{"compound": "O vacancy with added 2 H near the interface of amorphous SiO2 on amorphous InGaZnO4 (model 2)", "system": "a-InGaZnO4 side of interface 1, d = 0.5 Å", "method": "HSE06", "remark": "one site in one model; includes a wider rearrangement of the stack; a lower structure may be missing; not checked against measurements", "EB (positive = exothermic binding) from 2 atomic H, same charge +2 on both sides of the reaction [eV]": 5.84, "E_bind(2 H) referenced to free atoms, positive for binding, at EF = EC of a-InGaZnO4 [eV]": 5.84}